Relaxed structures from a DFT study of these cases:
- a Si dangling bond (backed by three Si, a centre of the Pb family) with Al in place of the Si near the interface of SiO2 on Si(001) (model 3)
- a Si dangling bond (backed by three Si, a centre of the Pb family) near the interface of SiO2 on Si(001) (model 3)

They can include metastable forms and reference structures, such as a clean host or a free molecule. Learned potentials proposed many of the starting structures, and made any amorphous part.

A periodic cell (AlH5O69Si132), relaxed in HSE06:
207
Lattice="10.8886 0 0 0 10.8886 0 0.5359 0.1607 30.0152" pbc="T T T"
O 2.824 8.185 0.178
O 8.32 2.707 0.268
Si 4.411 4.11 0.646
Si 1.672 7.093 0.625
Si 3.942 9.307 0.646
Si 1.299 1.269 0.728
Si 7.254 1.56 0.785
Si 7.465 7.375 0.792
Si 9.154 9.097 0.761
Si 9.438 3.769 0.853
Si 2.833 5.41 1.864
Si 2.835 0.022 1.987
Si 8.329 5.514 1.986
Si 0.099 8.2 1.98
Si 5.586 8.204 1.957
Si 5.678 2.766 2.064
Si 8.305 10.841 2.104
Si 0.051 2.605 2.182
Si 4.229 1.383 3.334
Si 1.493 4.081 3.323
Si 4.227 6.761 3.273
Si 6.983 4.161 3.406
Si 9.719 6.787 3.385
Si 1.456 9.561 3.356
Si 6.845 9.565 3.414
Si 9.633 1.262 3.525
Si 2.852 8.148 4.636
Si 2.857 2.735 4.693
Si 0.167 5.427 4.735
Si 5.559 5.466 4.726
Si 8.28 8.165 4.689
Si 5.534 0.04 4.764
Si 8.292 2.735 4.757
Si 0.145 10.842 4.819
Si 1.502 1.374 6.086
Si 6.913 1.393 6.105
Si 4.206 4.094 6.073
Si 9.68 4.074 6.09
Si 1.518 6.811 6.062
Si 6.928 6.824 6.077
Si 4.171 9.517 6.051
Si 9.626 9.494 6.107
Si 5.559 2.748 7.445
Si 8.295 5.44 7.413
Si 2.856 5.456 7.439
Si 11.013 8.141 7.425
Si 5.55 8.187 7.421
Si 2.838 10.881 7.426
Si 8.28 10.898 7.441
Si 0.133 2.714 7.452
Si 4.196 1.37 8.766
Si 9.644 1.363 8.813
Si 1.495 4.081 8.789
Si 6.938 4.098 8.794
Si 4.21 6.825 8.804
Si 9.656 6.784 8.777
Si 1.466 9.523 8.778
Si 6.895 9.553 8.787
Si 2.86 2.722 10.137
Si 11.012 5.423 10.134
Si 5.585 5.462 10.146
Si 8.264 8.152 10.086
Si 5.54 10.934 10.14
Si 11.009 10.875 10.148
Si 8.279 2.734 10.171
Si 2.825 8.185 10.153
Si 9.603 9.494 11.442
Si 1.504 1.354 11.486
Si 6.873 1.402 11.528
Si 4.233 4.087 11.489
Si 9.658 4.094 11.523
Si 1.482 6.771 11.491
Si 6.94 6.824 11.509
Si 4.172 9.591 11.494
Si 11.046 2.712 12.822
Si 2.895 5.439 12.843
Si 10.913 8.081 12.779
Si 5.555 8.231 12.791
Si 8.226 10.844 12.775
Si 5.547 2.79 12.944
Si 8.296 5.461 12.891
Si 2.833 10.926 12.916
Si 9.602 1.324 14.046
Si 1.374 9.442 14.053
Si 1.542 4.058 14.185
Si 4.245 6.885 14.157
Si 6.877 9.543 14.207
Si 4.186 1.431 14.328
Si 6.938 4.178 14.314
Si 9.626 6.799 14.305
Si 2.682 8.109 15.42
Si 10.861 10.738 15.364
Si 8.365 2.694 15.479
Si 11.062 5.37 15.541
Si 5.616 0.09 15.606
Si 5.724 5.777 15.627
Si 8.203 8.192 15.618
Si 3.023 2.979 15.712
O 1.073 0.763 16.172
Si 10.1 3.62 16.725
Al 4.105 9.474 16.724
Si 4.179 4.636 16.833
Si 1.726 6.529 16.842
Si 7.27 1.188 16.874
Si 9.353 9.754 16.858
Si 0.812 1.976 17.218
O 2.324 2.578 17.196
Si 6.847 7.155 17.241
O 2.968 5.608 17.386
O 8.33 10.93 17.389
O 4.977 4.016 18.109
H 9.7 4.011 18.091
O 1.012 7.195 18.143
O 6.728 2.023 18.167
O 9.956 8.998 18.182
Si 5.334 8.551 18.517
O 11.18 1.281 18.578
Si 6.274 3.415 18.847
O 7.514 4.47 18.875
O 9.5 6.457 18.932
Si 10.572 7.682 18.907
Si 7.93 6.033 19.117
O 6.031 9.794 19.35
O 4.851 7.476 19.664
Si 10.902 1.254 20.162
O 5.812 3.117 20.35
O 11.023 8.135 20.391
O 9.316 1.188 20.538
O 0.651 2.604 20.74
O 7.667 6.309 20.711
O 0.68 10.773 20.73
O 4.663 0.78 20.786
Si 5.663 10.404 20.808
O 3.243 2.945 21.029
Si 4.712 2.338 21.23
Si 4.601 7.668 21.255
O 1.6 4.962 21.448
Si 10.917 9.425 21.356
O 7.033 10.924 21.461
Si 1.784 3.342 21.609
O 3.071 7.257 21.558
O 4.923 9.216 21.634
O 9.339 9.696 21.616
Si 8.604 0.246 21.66
O 5.562 6.718 22.128
Si 7.052 6.105 22.201
Si 2.341 6.065 22.368
O 7.005 4.546 22.651
O 0.772 9.138 22.747
O 5.226 2.527 22.753
O 8.809 0.915 23.106
O 1.546 2.822 23.114
O 3.479 5.228 23.152
O 7.849 6.93 23.344
O 1.352 6.697 23.468
Si 6.221 3.483 23.599
H 1.997 3.238 23.852
Si 0.7 8.088 23.965
O 7.225 2.533 24.428
O 10.077 7.784 24.367
Si 8.11 1.185 24.527
O 5.354 4.326 24.676
Si 3.941 5.094 24.681
Si 8.635 7.212 24.728
O 7.196 10.789 24.946
O 1.454 8.705 25.231
O 2.764 4.193 25.346
O 4.075 6.545 25.357
O 8.763 5.811 25.542
O 9.316 1.432 25.57
O 7.943 8.343 25.666
O 5.439 8.815 25.749
Si 6.885 9.539 25.938
H 2.904 10.636 25.964
O 0.768 2.677 26.185
Si 4.551 7.642 26.447
Si 2.186 9.457 26.456
Si 2.044 3.553 26.641
Si 10.168 2.227 26.675
O 9.377 3.606 27.016
Si 8.989 5.183 27.016
O 3.25 8.376 27.071
O 3.13 2.607 27.363
O 5.311 4.135 27.441
O 6.928 10.165 27.44
O 1.633 4.764 27.614
O 5.405 6.817 27.559
O 1.094 9.941 27.552
O 10.196 6.021 27.727
O 5.381 1.433 27.767
O 7.614 5.359 27.837
O 10.371 1.179 27.899
Si 4.581 2.808 28.036
Si 6.034 5.431 28.118
Si 6.16 0.216 28.511
Si 0.589 5.515 28.585
Si 11.04 10.751 28.585
O 9.934 9.733 29.201
O 1.395 6.706 29.316
O 5.109 10.181 29.327
H 7.716 7.292 29.376
O 7.22 0.914 29.5
O 4.417 3.113 29.617
O 10.917 4.444 29.645
O 5.781 5.342 29.722
H 2.377 2.372 29.765
O 0.985 0.321 29.886

A periodic cell (AlH5O69Si132, charge -1, net moment 1 μB), relaxed in HSE06:
207
Lattice="10.8886 0 0 0 10.8886 0 0.5359 0.1607 30.0152" pbc="T T T"
O 2.82 8.181 0.179
O 8.315 2.702 0.272
Si 4.408 4.107 0.648
Si 1.668 7.088 0.631
Si 1.295 1.266 0.732
Si 3.938 9.303 0.652
Si 7.248 1.555 0.791
Si 7.463 7.373 0.799
Si 9.153 9.096 0.766
Si 9.432 3.765 0.859
Si 2.83 5.405 1.87
Si 2.829 0.017 1.993
Si 8.325 5.51 1.995
Si 0.096 8.195 1.987
Si 5.582 8.201 1.965
Si 5.673 2.762 2.07
Si 8.3 10.838 2.111
Si 0.046 2.599 2.186
Si 4.224 1.379 3.342
Si 1.49 4.075 3.33
Si 4.223 6.757 3.282
Si 6.978 4.157 3.414
Si 9.716 6.784 3.394
Si 1.453 9.556 3.365
Si 6.841 9.561 3.423
Si 9.628 1.258 3.533
Si 2.849 8.144 4.648
Si 2.853 2.731 4.703
Si 0.164 5.423 4.744
Si 5.555 5.462 4.737
Si 8.277 8.161 4.7
Si 5.53 0.037 4.774
Si 8.288 2.731 4.768
Si 0.14 10.838 4.828
Si 1.497 1.371 6.098
Si 6.909 1.389 6.118
Si 4.202 4.09 6.085
Si 9.676 4.071 6.102
Si 1.515 6.807 6.074
Si 6.924 6.82 6.089
Si 4.168 9.513 6.064
Si 9.623 9.49 6.119
Si 8.291 5.436 7.428
Si 11.01 8.137 7.438
Si 5.548 8.183 7.436
Si 2.832 10.877 7.439
Si 5.554 2.744 7.459
Si 11.018 2.711 7.465
Si 2.854 5.452 7.454
Si 8.276 10.895 7.456
Si 4.189 1.366 8.779
Si 9.641 1.359 8.828
Si 1.492 4.076 8.805
Si 6.933 4.094 8.81
Si 4.207 6.821 8.821
Si 9.654 6.78 8.792
Si 1.463 9.52 8.795
Si 6.893 9.549 8.804
Si 8.265 8.149 10.105
Si 2.858 2.718 10.157
Si 8.273 2.727 10.186
Si 11.011 5.422 10.15
Si 5.582 5.458 10.166
Si 2.825 8.184 10.172
Si 5.529 10.927 10.154
Si 11.007 10.872 10.166
Si 1.506 1.346 11.508
Si 6.858 1.398 11.54
Si 4.227 4.085 11.512
Si 9.655 4.089 11.535
Si 1.479 6.771 11.509
Si 6.936 6.824 11.527
Si 9.6 9.496 11.464
Si 4.169 9.588 11.521
Si 11.041 2.705 12.836
Si 10.925 8.093 12.802
Si 5.556 8.227 12.818
Si 8.193 10.83 12.788
Si 2.899 5.45 12.866
Si 8.295 5.457 12.902
Si 5.532 2.775 12.966
Si 2.831 10.921 12.951
Si 9.58 1.31 14.036
Si 1.405 9.414 14.106
Si 1.546 4.053 14.193
Si 4.237 6.899 14.194
Si 6.935 4.168 14.319
Si 9.63 6.8 14.308
Si 6.852 9.549 14.253
Si 4.203 1.399 14.376
Si 10.854 10.739 15.353
Si 8.355 2.681 15.482
Si 11.081 5.39 15.539
Si 2.79 8.191 15.509
Si 5.733 5.774 15.632
Si 8.204 8.185 15.624
Si 3.021 2.966 15.724
Si 5.545 10.893 15.697
O 1.013 0.86 16.108
Si 10.079 3.657 16.718
Si 4.179 4.634 16.831
Si 1.76 6.568 16.825
Si 7.238 1.164 16.862
Si 9.355 9.757 16.858
Al 3.785 9.791 17.012
Si 0.781 2.019 17.209
O 2.296 2.609 17.208
Si 6.829 7.171 17.248
O 2.97 5.606 17.381
O 8.331 10.931 17.383
O 4.973 4.012 18.112
H 9.66 4.057 18.074
O 1.013 7.187 18.138
O 6.735 2.023 18.165
O 9.959 9.003 18.187
Si 5.28 8.581 18.435
O 11.153 1.283 18.556
Si 6.276 3.413 18.839
O 7.509 4.472 18.884
O 9.502 6.459 18.933
Si 10.576 7.679 18.895
Si 7.925 6.042 19.098
O 6.057 9.772 19.322
O 4.846 7.481 19.616
Si 10.892 1.25 20.137
O 5.813 3.113 20.347
O 11.027 8.127 20.388
O 9.31 1.186 20.533
O 0.646 2.596 20.726
O 7.68 6.308 20.707
O 0.672 10.773 20.716
O 4.669 0.768 20.768
Si 5.667 10.385 20.762
O 3.242 2.928 21.03
Si 4.715 2.321 21.212
Si 4.6 7.665 21.197
Si 10.915 9.423 21.337
O 1.601 4.951 21.435
O 7.026 10.912 21.449
O 3.071 7.249 21.529
Si 8.594 0.236 21.642
Si 1.78 3.33 21.592
O 4.921 9.207 21.603
O 9.337 9.691 21.609
O 5.549 6.71 22.09
Si 7.039 6.106 22.177
Si 2.343 6.064 22.34
O 6.995 4.548 22.646
O 5.223 2.514 22.742
O 0.765 9.145 22.739
O 8.798 0.902 23.097
O 1.533 2.819 23.102
O 3.472 5.228 23.144
O 7.819 6.927 23.344
O 1.351 6.697 23.444
Si 6.212 3.478 23.581
H 1.995 3.237 23.831
Si 0.692 8.081 23.941
O 10.068 7.769 24.344
O 7.221 2.534 24.419
Si 8.104 1.185 24.512
O 5.341 4.31 24.668
Si 3.937 5.091 24.667
Si 8.623 7.21 24.712
O 7.19 10.794 24.953
O 1.435 8.687 25.224
O 2.757 4.201 25.346
O 4.081 6.54 25.35
O 8.758 5.813 25.54
O 9.312 1.435 25.557
O 7.944 8.345 25.66
O 5.438 8.813 25.755
Si 6.885 9.539 25.937
H 2.888 10.621 25.946
O 0.766 2.675 26.185
Si 4.548 7.636 26.441
Si 2.171 9.442 26.441
Si 2.042 3.554 26.637
Si 10.163 2.225 26.665
O 9.374 3.605 27.01
Si 8.986 5.184 27.01
O 3.241 8.367 27.059
O 3.13 2.607 27.358
O 5.316 4.128 27.44
O 6.927 10.16 27.443
O 1.085 9.932 27.543
O 1.629 4.758 27.619
O 5.398 6.812 27.559
O 10.194 6.018 27.726
O 5.375 1.426 27.769
O 7.613 5.359 27.836
O 10.363 1.172 27.888
Si 4.58 2.805 28.034
Si 6.032 5.428 28.117
Si 6.157 0.21 28.514
Si 0.584 5.51 28.588
Si 11.037 10.748 28.578
O 9.934 9.733 29.205
O 1.39 6.7 29.32
O 5.107 10.175 29.33
H 7.714 7.29 29.383
O 7.216 0.911 29.503
O 4.416 3.112 29.615
O 10.907 4.441 29.646
O 5.779 5.338 29.72
H 2.379 2.376 29.777
O 0.991 0.325 29.87

A periodic cell (AlH5O69Si132, charge -2), relaxed in HSE06:
207
Lattice="10.8886 0 0 0 10.8886 0 0.5359 0.1607 30.0152" pbc="T T T"
O 2.816 8.186 0.191
O 8.313 2.702 0.289
Si 4.411 4.111 0.696
Si 1.669 7.096 0.676
Si 3.932 9.303 0.691
Si 1.302 1.277 0.776
Si 7.25 1.562 0.838
Si 7.467 7.38 0.849
Si 9.15 9.099 0.814
Si 9.427 3.76 0.901
Si 2.829 5.409 1.902
Si 2.829 0.017 2.026
Si 8.331 5.511 2.029
Si 0.092 8.201 2.023
Si 5.578 8.208 1.996
Si 5.676 2.768 2.11
Si 8.298 10.839 2.148
Si 10.926 2.593 2.222
Si 4.221 6.764 3.312
Si 4.221 1.384 3.373
Si 1.488 4.072 3.355
Si 9.717 6.786 3.43
Si 1.45 9.559 3.399
Si 6.979 4.168 3.451
Si 6.836 9.566 3.457
Si 9.62 1.258 3.574
Si 2.85 2.735 4.717
Si 2.847 8.146 4.659
Si 8.275 8.165 4.706
Si 5.524 0.043 4.792
Si 8.283 2.738 4.781
Si 0.166 5.418 4.758
Si 5.551 5.473 4.756
Si 0.137 10.838 4.85
Si 1.497 1.375 6.112
Si 6.906 1.397 6.129
Si 4.197 4.095 6.095
Si 9.675 4.069 6.114
Si 1.516 6.807 6.082
Si 6.926 6.832 6.104
Si 4.162 9.515 6.074
Si 9.614 9.487 6.131
Si 5.55 2.751 7.448
Si 8.293 5.438 7.416
Si 2.852 5.454 7.446
Si 11.005 8.133 7.423
Si 5.541 8.192 7.427
Si 2.832 10.878 7.432
Si 8.271 10.898 7.443
Si 11.014 2.713 7.459
Si 4.19 1.371 8.765
Si 9.633 1.362 8.815
Si 1.488 4.079 8.793
Si 6.935 4.096 8.793
Si 4.202 6.828 8.807
Si 9.652 6.781 8.781
Si 1.457 9.516 8.775
Si 6.886 9.557 8.793
Si 2.855 2.72 10.119
Si 11.006 5.42 10.12
Si 5.581 5.462 10.126
Si 2.816 8.185 10.136
Si 8.257 8.151 10.063
Si 5.531 10.94 10.128
Si 10.999 10.868 10.127
Si 8.271 2.733 10.154
Si 9.594 9.49 11.422
Si 1.497 1.35 11.459
Si 6.864 1.407 11.517
Si 4.23 4.084 11.464
Si 9.65 4.091 11.503
Si 1.476 6.77 11.477
Si 6.935 6.825 11.488
Si 4.16 9.594 11.473
Si 10.902 8.081 12.745
Si 8.223 10.842 12.743
Si 11.04 2.708 12.782
Si 2.896 5.436 12.809
Si 5.545 8.233 12.75
Si 5.534 2.793 12.913
Si 8.289 5.46 12.855
Si 2.823 10.926 12.884
Si 9.603 1.32 14.014
Si 1.359 9.445 14.021
Si 1.54 4.051 14.144
Si 4.237 6.891 14.123
Si 6.863 9.542 14.172
Si 4.172 1.434 14.295
Si 6.93 4.178 14.281
Si 9.616 6.797 14.271
Si 10.844 10.73 15.332
Si 8.356 2.689 15.434
Si 2.668 8.109 15.382
Si 11.058 5.367 15.493
Si 5.607 0.093 15.57
Si 5.714 5.777 15.59
Si 8.184 8.182 15.58
Si 3.012 2.979 15.674
O 1.038 0.729 16.201
Si 10.086 3.623 16.678
Al 4.107 9.461 16.674
Si 7.264 1.188 16.834
Si 4.169 4.637 16.792
Si 1.718 6.524 16.798
Si 9.33 9.745 16.813
Si 0.793 1.985 17.192
O 2.308 2.575 17.164
Si 6.835 7.148 17.217
O 2.959 5.606 17.362
O 8.319 10.927 17.367
H 9.687 4.018 18.046
O 6.725 2.022 18.142
O 4.968 4.019 18.081
O 1 7.183 18.112
O 9.94 8.995 18.151
Si 5.326 8.541 18.484
O 11.177 1.344 18.594
Si 6.263 3.414 18.812
O 7.504 4.466 18.879
O 9.491 6.457 18.931
Si 10.562 7.681 18.865
Si 7.917 6.035 19.095
O 6.021 9.784 19.34
O 4.839 7.479 19.655
Si 10.887 1.271 20.164
O 5.793 3.113 20.32
O 11.022 8.139 20.354
O 9.301 1.196 20.548
O 7.663 6.306 20.704
O 0.66 10.777 20.717
O 4.65 0.777 20.773
O 0.627 2.599 20.804
Si 5.651 10.399 20.787
O 3.229 2.94 21.03
Si 4.704 2.337 21.207
Si 4.598 7.67 21.242
Si 10.9 9.42 21.322
O 1.594 4.956 21.485
O 7.016 10.923 21.454
Si 1.782 3.336 21.639
O 3.071 7.249 21.565
O 4.908 9.219 21.627
O 9.32 9.684 21.583
Si 8.589 0.236 21.651
O 5.564 6.73 22.126
Si 7.052 6.111 22.192
Si 2.342 6.068 22.388
O 6.991 4.551 22.65
O 5.223 2.526 22.731
O 0.746 9.132 22.721
O 8.801 0.871 23.114
O 1.579 2.816 23.15
O 3.477 5.234 23.178
O 7.853 6.922 23.347
O 1.352 6.713 23.482
Si 6.213 3.477 23.588
H 2.016 3.252 23.886
Si 0.69 8.107 23.96
O 7.225 2.523 24.401
O 10.07 7.799 24.375
Si 8.11 1.177 24.532
O 5.343 4.297 24.679
Si 3.943 5.088 24.706
Si 8.63 7.216 24.738
O 7.189 10.794 24.977
O 1.453 8.751 25.207
O 2.756 4.206 25.375
O 4.103 6.541 25.37
O 9.321 1.449 25.56
O 8.771 5.821 25.557
O 7.928 8.347 25.67
O 5.43 8.822 25.791
Si 6.879 9.546 25.977
H 2.912 10.636 26.01
O 0.769 2.683 26.211
Si 4.546 7.637 26.478
Si 2.169 9.459 26.473
Si 10.164 2.229 26.691
Si 2.043 3.558 26.679
O 9.366 3.608 27.016
Si 8.992 5.19 27.037
O 3.219 8.353 27.067
O 3.14 2.611 27.379
O 5.315 4.136 27.459
O 6.928 10.172 27.471
O 5.393 6.814 27.59
O 1.062 9.931 27.55
O 1.628 4.764 27.65
O 10.204 6.018 27.741
O 5.38 1.43 27.794
O 7.609 5.37 27.839
O 10.352 1.166 27.897
Si 4.587 2.81 28.071
Si 6.033 5.429 28.155
Si 6.154 0.216 28.56
Si 0.583 5.512 28.634
Si 11.035 10.753 28.612
O 9.94 9.743 29.244
O 1.39 6.702 29.354
H 7.714 7.291 29.431
O 5.1 10.173 29.352
O 7.211 0.921 29.538
O 4.423 3.123 29.641
O 10.891 4.435 29.666
O 5.789 5.333 29.75
H 2.388 2.404 29.838
O 1.021 0.351 29.863
